DFT results

Within ωB97M-V//r2SCAN+rVV10 with a CCSD(T) cluster correction, the reaction O-H* + O-AlCl2* → (O)2AlCl* + HCl (later ligand exchange; following O-H* + AlCl3 → O-AlCl2* + HCl; the grafted Al is bonded to one O and one OH of the surface) on Si(100)-(2×1), with one OH and one H on each dimer, and every OH on the same side of the row (1.18 nm² cell) (remark: r2SCAN+rVV10 missed its lab check on barriers) is found to have a forward reaction barrier, Ea,fwd of 1.11 eV, an Ea,rev (from adsorbed products) of 0.07 eV and a maximum uphill energy along the full pathway through desorption, from any state to any later one of 1.53 eV.
Within HSE06-D3(BJ)//r2SCAN+rVV10, the etch step (*O)SiF3 + NH3(g) → *OH + SiF3(NH2)(g) (NH3 breaking the last Si-O back bond; once the site has reacted with 2 HF) on amorphous SiO2 slab terminated with OH at an areal density of 4.1 nm⁻² (initial coordination shell of the reacting Si: 3 F at 1.56, 1.57 and 1.57 Å plus 1 O at 1.60 Å, scissile bond 1.60 Å, supercell area 1.45 nm²) (remark: r2SCAN+rVV10 missed its lab check on barriers; a higher saddle may lie on the way; one patch of a glass that a learned potential made; one site of one small amorphous model; the surface is metastable, as it has a lower form) is found to have an intrinsic activation barrier (referenced to the adsorbed reactants) of 1.70 eV, a TS energy relative to isolated reactants of 0.78 eV and an Ea,rev (from adsorbed products) of 0.80 eV.